Simulation summary

formula & space group & method & result \\
\hline
orthorhombic BaNi$_5$As$_2$ & Immm, No. 71 & r2SCAN & magnetisation 0.096 T; spin polarisation at Fermi level -10 % \\
tetragonal MoZnSn$_4$ & I4/mcm, No. 140 & r2SCAN & magnetisation 0.033 T; spin polarisation at Fermi level 1 % \\
triclinic Ni$_7$(PO$_4$)$_6$ & P$\bar{1}$, No. 2 & r2SCAN+U & magnetisation 0.30 T; spin polarisation at Fermi level 100 % \\
rhombohedral MnV$_2$Se$_4$S$_2$ & R3m, No. 160 & r2SCAN+rVV10 & magnetisation 0.20 T; spin polarisation at Fermi level 78 % \\
triclinic AgCu$_2$Cl$_6$ & P$\bar{1}$, No. 2 & r2SCAN+U+rVV10 & magnetisation 0.18 T \\
hexagonal Lu$_5$Rh$_3$ & P6$_3$/mcm, No. 193 & r2SCAN & magnetisation 0.038 T; spin polarisation at Fermi level 10 % \\
Na3YPu2Se6 & C2/m & r2SCAN+rVV10 & magnetisation 0.37 T \\
monoclinic Pu$_2$Cl$_5$ & C2/c, No. 15 & r2SCAN+U & magnetisation 0.70 T \\
trigonal MgInPuCl$_6$ & P$\bar{3}$1c, No. 163 & r2SCAN+U & magnetisation 0.21 T \\
tetragonal Mn$_2$Pt$_9$Au & P4/mmm, No. 123 & r2SCAN & magnetisation 0.61 T; spin polarisation at Fermi level 2 % \\
monoclinic Al$_2$CrO$_5$ & C2/c, No. 15 & r2SCAN+U & magnetisation 0.32 T \\
tetragonal EuYb$_2$SbI$_3$ & P4/mmm, No. 123 & r2SCAN+rVV10 & magnetisation 0.32 T; spin polarisation at Fermi level 61 % \\
VNi5 & Cmmm & r2SCAN & magnetisation 0.075 T; spin polarisation at Fermi level -17 % \\
YbV4O8 & P21/c & r2SCAN+U & magnetisation 0.50 T; spin polarisation at Fermi level 100 % \\
monoclinic K$_2$Ce$_2$CrSe$_6$ & C2/m, No. 12 & r2SCAN+rVV10 & magnetisation 0.14 T; spin polarisation at Fermi level 100 % \\
rhombohedral Ra$_2$AmB$_6$O$_{12}$ & R$\bar{3}$, No. 148 & r2SCAN & magnetisation 0.28 T; spin polarisation at Fermi level 90 % \\
Ti3SCl7 & P3 & r2SCAN+U+rVV10 & magnetisation 0.14 T \\
orthorhombic CsPtOsO$_6$ & Imma, No. 74 & r2SCAN & magnetisation 0.046 T; spin polarisation at Fermi level -22 % \\
cubic Zr$_2$FeCu & Fm$\bar{3}$m, No. 225 & r2SCAN & magnetisation 0.051 T; spin polarisation at Fermi level -2 % \\
tetragonal La$_2$CrNi$_3$As$_4$ & P$\bar{4}$m2, No. 115 & r2SCAN & magnetisation 0.24 T; spin polarisation at Fermi level 26 % \\
tetragonal ordered Fe$_3$Ga$_{0.2}$Al$_{0.8}$ & P4/mmm, No. 123 & r2SCAN & magnetisation 1.74 T; spin polarisation at Fermi level -46 % \\
rhombohedral K$_4$CrNp$_3$S$_8$ & R$\bar{3}$m, No. 166 & r2SCAN+rVV10 & magnetisation 0.43 T \\
Fe1 Nb1 Pd4 & Cmmm & r2SCAN & magnetisation 0.33 T; spin polarisation at Fermi level -40 % \\
tetragonal CrNi$_{15}$Zn$_4$ & P4/mmm, No. 123 & r2SCAN & magnetisation 0.21 T; spin polarisation at Fermi level -66 % \\